The (0001) surface of La5Ge3 in P63/mcm, hexagonal was studied in RPBE, where its adsorption energy of atomic nitrogen at the GGA-RPBE level equals -2.43 eV.
The (110) surface of Bi3SrBa in Pnna, orthorhombic was studied in RPBE, where its adsorption energy of atomic nitrogen at the GGA-RPBE level equals 1.09 eV.
Within RPBE, the (110) surface of Th2Zr3Si4 in P41212 is found to have an adsorption energy of atomic nitrogen at the GGA-RPBE level of -2.64 eV.
Within RPBE, the (102) surface of Ga2MgSiAs4 in I-42m, tetragonal is found to have an adsorption energy of atomic nitrogen at the GGA-RPBE level of 0.78 eV.
inverse perovskite SnSr3O was studied in RPBE, where its adsorption energy of atomic nitrogen at the GGA-RPBE level equals 0.47 eV.
The (110) surface of AlGaCo2 in P4/mmm, tetragonal was studied in RPBE, where its adsorption energy of atomic nitrogen at the GGA-RPBE level equals -0.19 eV.
Within RPBE, IrRu2 in Cmcm, orthorhombic is found to have an adsorption energy of atomic nitrogen at the GGA-RPBE level of -0.66 eV.
Within RPBE, the (211) surface of MnGdB4 in Pbam, orthorhombic is found to have an adsorption energy of atomic nitrogen at the GGA-RPBE level of -1.22 eV.
Au5Ba in P6/mmm, hexagonal was studied in RPBE, where its adsorption energy of atomic nitrogen at the GGA-RPBE level equals 1.82 eV.
Within RPBE, the (11-23) surface of Hf3O in R-3c, rhombohedral is found to have an adsorption energy of atomic nitrogen at the GGA-RPBE level of -2.98 eV.
The (100) surface of K2Mo3Se18 in P21 was studied in RPBE (remark: relaxed again to an a axis 7% longer than its try's), where its adsorption energy of atomic nitrogen at the GGA-RPBE level equals 2.32 eV.
Within RPBE, the (01-18) surface of NbZr3C2N2 in R-3m, rhombohedral is found to have an adsorption energy of atomic nitrogen at the GGA-RPBE level of -0.12 eV.
The (112) surface of In4PtSr in Cmcm, orthorhombic was studied in RPBE, where its adsorption energy of atomic nitrogen at the GGA-RPBE level equals 0.96 eV.
Within RPBE, the (112) surface of AlZn7Y2 in P4mm, tetragonal is found to have an adsorption energy of atomic nitrogen at the GGA-RPBE level of -0.95 eV.
Within RPBE, the (10-10) surface of Zr3GeN2 in P63/mmc, hexagonal is found to have an adsorption energy of atomic nitrogen at the GGA-RPBE level of -0.73 eV.
Within RPBE, the (100) surface of Al8Mn4Nd in I4/mmm, tetragonal is found to have an adsorption energy of atomic nitrogen at the GGA-RPBE level of -1.04 eV.
The (100) surface of SnZnCu2Se2S2 in Fmm2, orthorhombic was studied in RPBE, where its adsorption energy of atomic nitrogen at the GGA-RPBE level equals 2.33 eV.
Within RPBE, W3Ta in Immm, orthorhombic is found to have an adsorption energy of atomic nitrogen at the GGA-RPBE level of -1.72 eV.
The (0001) surface of LaMgNi2Sn2 in P-3m1 was studied in RPBE, where its adsorption energy of atomic nitrogen at the GGA-RPBE level equals -1.35 eV.
The (001) surface of Ni2Co2GdB in Cmm2, orthorhombic was studied in RPBE, where its adsorption energy of atomic nitrogen at the GGA-RPBE level equals -0.52 eV.
The (001) surface of AlTi2Ge3 in Amm2, orthorhombic was studied in RPBE, where its adsorption energy of atomic nitrogen at the GGA-RPBE level equals -0.02 eV.
Within RPBE, the (0001) surface of CuGeAsTe in R3m is found to have an adsorption energy of atomic nitrogen at the GGA-RPBE level of 1.53 eV.
The (10-1) surface of Ni2Zr2As3 in C2/m, monoclinic was studied in RPBE, where its adsorption energy of atomic nitrogen at the GGA-RPBE level equals 0.36 eV.
GaTa2C MAX phase was studied in RPBE (remark: −0.99 eV on another face), where its adsorption energy of atomic nitrogen at the GGA-RPBE level equals -2.39 eV.